DFT results

tetragonal Ag2 Cd1 Mg1 (P4/mmm); LAK (remark: doubtful); mean carrier speed at the Fermi energy 12.52 10⁵ m/s
tetragonal Mo1 Ru2 Ti1 (P4/mmm), (100) biaxial strain, ε∥ = +1.6%, ε⊥ = 0; r²SCAN; mean carrier speed at the Fermi energy 4.415 10⁵ m/s; strain energy 12.70 meV per atom; ⟨σ∥⟩ (tension positive) 9.038 GPa
NiCuIn2 (P-6m2); PBEsol (remark: doubtful); mean carrier speed at the Fermi energy 5.376 10⁵ m/s
MgIn3 (Pm-3m); r²SCAN (remark: doubtful); mean carrier speed at the Fermi energy 13.55 10⁵ m/s
cubic sulphur (Pm-3m); HISS (remark: doubtful); mean carrier speed at the Fermi energy 18.46 10⁵ m/s
tetragonal Ga1 Ni3 (I4/mmm); optB86b-vdW; mean carrier speed at the Fermi energy 1.852 10⁵ m/s
BaSrRhPb (R3m); r²SCAN-L (remark: doubtful); mean carrier speed at the Fermi energy 2.984 10⁵ m/s
W (Im-3m), -0.75% uniaxial strain along [111]; LDA; mean carrier speed at the Fermi energy 8.042 10⁵ m/s